First-principles data

Task: estimate the r²SCAN result for a Sb substitutional on Te (Sb$_\text{Te}$) in paratellurite (TeO$_2$).
Answer: Bader charge of the Sb atom (defect charge +1) 2.94 e and Bader charge of the Sb atom (defect charge -1) 2.05 e